Crystal & Space group & Case & Functional & Remark & Result \\
\hline
Co_Ni substitutional defect at the (111) twin boundary in MnP-type NiSi & - & 1.14 nm² per solute atom & PBEsol & not checked against measurements; the cut leaves faces that lie above the crystal's plain ones & Rice-Wang strengthening energy per solute atom (positive = strengthening, negative = embrittling), solute in its most stable site on either fracture surface 0.07 eV \\
gaseous SiCl2(NMe3) & - & name: dichloro(trimethylamine)silicon & binary-encounter-Bethe (BEB) theory on Hartree-Fock orbitals with an ωB97M-V threshold & this method missed its lab check & maximum total electron ionization cross section σ$_{max}$ 19.6 Å² \\
reaction Cu(hfac)(cod)* → Cu(hfac)* + cod* on Al-terminated θ-CuAl2(001) precovered with 3.8 C2H5 per nm² & - & 1.83 nm² cell, cod: 1,5-cyclooctadiene, hfac: hexafluoroacetylacetonate & r2SCAN+rVV10//rev-vdW-DF2 & the same calculation in rev-vdW-DF2 missed its lab check on clean surfaces' barriers; the layer rearranges into a higher form than its reference, and a lower one may exist; an adsorbed state may be short-lived; it may split as it lands; the surface itself rearranges; further bonds break past the saddle & activation barrier relative to the adsorbed reactant 0.85 eV \\
monoclinic ZrO2 & P21/c & Cr on Zr's site, charge +1, spin 1/2, about C1 symmetry, nucleus: Zr with 7 O at 2.03 to 2.30 Å, 3.13 Å from the atom with the most spin & r2SCAN on HSE06 geometries & hardly checked against measurements for such a metal; the isotropic part lacks core polarization; in a test radical the isotropic part was over 25% off the all-electron value & axial hyperfine parameter b of ⁹¹Zr (defined by A∥ = a + 2b) -1.95 MHz \\
zinc-blende InAs & F-43m & Bi on As's site, neutral & PBEsol & - & Bi–In interatomic distance (4 closest In neighbours) 2.82 Å \\
V_O near the GeO$_{2}$/Ge(111) interface & - & a-GeO$_{2}$, 3.0 Å from interface 1, 2-Ge-bonded site, E$_{F}$ at Ge VBM, chemical potential from the O$_{2}$ molecule & r2SCAN & one site in one model; not checked against measurements & formation energy of the defect with charge q = +1 5.04 eV; formation energy of the defect with charge q = 0 3.11 eV \\
gaseous Ti(NMe2)(OH)3 & - & name: (dimethylamido)trihydroxotitanium & binary-encounter-Bethe (BEB) theory on G0W0 levels//ωB97X-D3(BJ) & not checked against measurements & total ionisation cross section σ$_{ion}$ for 10 eV electrons 0.191 Å²; total ionisation cross section σ$_{ion}$ for 12 eV electrons 0.632 Å²; total ionisation cross section σ$_{ion}$ for 15 eV electrons 2.46 Å²; total ionisation cross section σ$_{ion}$ for 20 eV electrons 6.36 Å²; total ionisation cross section σ$_{ion}$ for 30 eV electrons 12.1 Å²; total ionisation cross section σ$_{ion}$ for 50 eV electrons 17.1 Å² \\
In-Ga-Zn oxide (amorphous, 5:1:3 metal atomic ratio) & - & O atom (neighbours Zn at 1.95 Å (which has 4 O), In at 2.10 Å (5 O), In at 2.20 Å (5 O), In at 2.37 Å (6 O); 1.8 Å from the defect) at an O vacancy (charge +2; the missing O was bonded to 2 In and 2 Zn; nearest metals Zn at 1.8 Å, Zn at 2.0 Å, In at 2.4 Å, In at 2.4 Å and Ga at 3.1 Å), broadened by 1 eV, energy scale aligned to the experimental peak of ZnO & r2SCAN with half a core hole & such values missed their lab check; a learned potential made the glass; includes a lasting rearrangement of the glass & O K-edge absorption onset at a cross section of 0.25 Mb 531.26 eV; O K-edge absorption centroid position in the 528–548 eV window 538.45 eV; position of the 1st of 3 absorption peaks at the O K edge 532.8 eV; energy position of oxygen K-edge XANES peak 2 of 3 538.0 eV; O K-edge absorption peak energy (3rd of 3 peaks) 545.3 eV \\
reaction Ir(cod)(Cp)* → Ir(cyclo[CCH2CH2CHCHCH2CH2CH])(Cp)* + H* on Ir(211) precovered with 5.5 H per nm² & - & 1.82 nm² cell, cod: 1,5-cyclooctadiene & r2SCAN+rVV10//rev-vdW-DF2 & the same calculation in rev-vdW-DF2 missed its lab check on clean surfaces' barriers; the barrier may be far too high, as the path may not begin at the reactant's lowest pose & apparent activation energy relative to the gas-phase reactant -2.41 eV; transition-state energy relative to that on the clean surface, both referenced to the gas phase 1.06 eV \\
amorphous GeS$_{2}$ network & - & reaction S-S + HCl → S-Cl + H-S of one molecule with one S-S bond, one 2.05 Å S–S bond picked for a low transition state, attacked S bonded to 1 S and 1 Ge, leaving S bonded to 1 S and 1 Ge at 100° to the bond & PBE0-D3(BJ) on r2SCAN+rVV10 geometries & barely checked against measurements; a learned potential made the glass; probably about 0.2 eV too low, to judge by coupled cluster on molecules; the highest of 2 saddles; the attacked bond doesn't fully break & ΔE‡ (relative to the separated gas molecule and glass) 1.54 eV; activation energy E$_{a}$ from the lowest-energy pre-reaction state at the bond 1.75 eV \\
ZnO & - & Al on the Zn site adjacent to a missing Zn atom (AlZn–VZn), charge -1, C1 symmetry, local vibrational mode: the highest of 7 found about its light atoms, mainly a stretch of O-Al & r2SCAN & its lab check passed, but had no case like this; the defect has a further local mode, which wasn't calculated & harmonic wavenumber shift Δν for ¹⁸O-for-¹⁶O substitution at one oxygen atom 1.73 Å from the defect's aluminum -27.9 cm-1 \\
MoCl$_{5}$_ad on the Si termination of tetragonal MoSi$_{2}$(112) already bearing I adatoms at an areal density of 5.6 nm⁻² & - & 1.24 nm² of surface per periodic cell & rev-vdW-DF2 & the surface itself rearranges; the layer rearranges into a higher form than its reference, and a lower one may exist; the search may have missed a lower arrangement of the layer & minimum adsorbate–surface Cl–Si distance 2.21 Å; longest Mo-Cl bond length in the adsorbate 2.61 Å \\
Ge(SiH$_{3}$)(OH)$_{2}$-SiH$_{3}$ + H$_{2}$O$_{2}$ reaction in water (Ge–Si bond oxidation, cluster model of SiGe) & - & 6 extra explicit H2O, [etchant] = 1 M, multistep oxidation pathway & LC-ωPBE-D3(BJ)/SMD//B3LYP-D4 & this method missed its lab check; in ωB97M-V/SMD it lies below a neighboring minimum, so is no barrier from that side & G$_{rel}$ of the 1st TS (Si–O formation with 2-fold H transfer, 25 °C, separated reactants as reference) 78.6 kJ mol⁻¹; relative free energy of the second transition structure (H transfer) at 25 °C, with the sum of the isolated reactants set to zero 83.9 kJ mol⁻¹ \\
GaN & - & As on the N site adjacent to B on the Ga site (AsN–BGa), net magnetization 1 μB (q = +1), 0 μB (q = 0) & r2SCAN & from an extrapolated curve; such barriers missed their lab check, and real ones can be far lower & nonradiative electron capture barrier in the Marcus approximation, charge state +1 before capture 1.52 eV; ΔE$_{b}$ for hole capture, q = 0 (classical, from potential energy curves along the configuration coordinate) 0.02 eV; Marcus barrier for hole capture in charge state 0 0.03 eV \\
Sn on Ga's site with added H near the interface of amorphous Al2O3 on β-Ga2O3(-201) & - & 2.3 Å into the β-Ga2O3 from interface 1 & HISS & one site in one model; its depth differs with its charge; not checked against measurements & passivation reaction energy (negative if exothermic) exchanging atoms with H2 molecules (Fermi level at mid-gap of β-Ga2O3) -0.73 eV \\
Si(100)-(2×1), with one Cl on each dimer atom & - & one impact of a neutral 25 eV Ne atom, incident along the normal, aimed at a point 0.1 Å from the highest Si atom, on a line that passes 0.75 Å from Cl 1.9 Å above the top and 0.10 Å from Si at the top, slab at 0 K & r2SCAN molecular dynamics & not checked against measurements; one trajectory, not a mean & count of broken slab bonds among the remaining atoms after relaxation 5; N$_{new}$, new bonds in the slab between remaining atoms after relaxing 4 \\
AlN & - & Na on the Al site (NaAl), charge +2, spin 1, about C3v symmetry, nucleus: N with 3 Al at 1.91 Å and 1 Na at 2.28 Å, 3.58 Å from the atom with the most spin & HSE06 & the ground state is unsure; may be spin-contaminated & smallest-magnitude principal value of the ¹⁴N hyperfine tensor 7.83 MHz; intermediate-magnitude principal value of the ¹⁴N hyperfine tensor 7.83 MHz; ¹⁴N HFC tensor principal value of greatest magnitude -43.5 MHz; core contribution to A$_{iso}$(¹⁴N) 16.9 MHz \\
bare (111) slab of bixbyite-phase In$_{2}$O$_{3}$ & - & surface In atom (bonded to 5 O, and to Cl of the adsorbate; 1.3 Å below the adsorbate-free surface's top heavy atom) beside reacted TaCl5 (split into Cl4Ta (on In and O) and Cl (on In)), adsorption density 0.56 nm⁻² & r2SCAN on r2SCAN+rVV10 geometries & other products may be lower & ground-state q$_{Bader}$(In) 1.90 e; In Bader charge (core-hole state, incl. hole charge) 2.31 e \\
the gas-phase ion-pair formation e⁻ + Zr(GeH3)Cl3 → ZrCl3⁺ + GeH3⁻ + e⁻ & - & - & CCSD(T)//ωB97X-D3(BJ) & not checked against measurements & thermodynamic threshold (T = 0 K) 8.64 eV \\
amorphous InGaZnO4 with 6.9 OH per nm² & - & band of the bend of OH bonded to Ga (the lower in wavenumber of 2 such; one mode per cell) at the reacting site after the step O-H* + O-AlMe2* → (O)2AlMe* + CH4 (earlier: AlMe3 monomer binds at O-H and loses Me as CH4), 1.2 nm² cell & PBEsol & such values missed their lab check in r2SCAN+rVV10; one small patch, and a learned potential made the glass; another conformer than in r2SCAN+rVV10; the product may have lower forms & harmonic frequency 813 cm-1 \\
3C-SiC & F-43m & interstitial Ti, charge +4 & PBEsol (partly with r2SCAN force constants) + T-matrix & not checked against measurements; the defect's scattering is probably a little low; a charged defect's resonance can depend on the cell's size; from a small supercell, whose images affect the defect strongly & lowest phonon scattering resonance frequency (sharp or broad) from phase-shift analysis 7.5 THz \\
decomposition of AlH(CH$_{3}$)$_{2}$* to AlH(CH$_{3}$)* + CH$_{3}$* on amidinate-covered Al/Ni-terminated NiAl(110) at 1.2 iPr-amd/nm² & - & 1.64 nm² cell, iPr-amd: N,N'-diisopropylacetamidinate & optB88-vdW//rev-vdW-DF2 & the same calculation in rev-vdW-DF2 missed its lab check on clean surfaces' barriers; the clean surface's cell may differ in width & transition-state energy relative to that on the clean surface, both referenced to the gas phase 0.03 eV \\
a free-standing (011) film of 8 cation layers cut from polar orthorhombic (Pca21) Hf0.5Zr0.5O2 & - & polar axis c, Hf and Zr in alternate planes, with 3 × (O added as a peroxide) on each face per 37 Å² cell & one-shot HSE06 on r2SCAN+rVV10 orbitals and geometries & not checked against measurements; includes the effect of the field from its faces' net charge & surface excess energy per unit area relative to the parent crystal and gaseous O$_{2}$ at 0 K, averaged over both sides 2.398 J m⁻²; energy with respect to the bulk monoclinic (P21/c) phase and isolated O$_{2}$ at 0 K 767.2 meV per cation \\
α-cristobalite SiO$_{2}$ (101) with silanol number α$_{OH}$ = 4.9 nm⁻² (single silanols) & - & C atom (in C5CrO5; bonded to O and Cr; C-O 1.15 Å, C-Cr 1.83 Å) of the adsorbed product of the step Cr(CO)6 → Cr(CO)5* + CO, adsorption density 0.61 nm⁻² & r2SCAN ΔSCF on r2SCAN+rVV10 geometries & not checked against measurements; the product may have lower forms; less sure, as electrons probably drifted into a level that the hole pulls down & C 1s CLS vs. gaseous Cr(CO)$_{6}$ (C site bonded to O and Cr) -1.59 eV; C 1s final-state shift referenced to the C bonded to Cr and O in Cr(CO)$_{6}$(g) -0.64 eV \\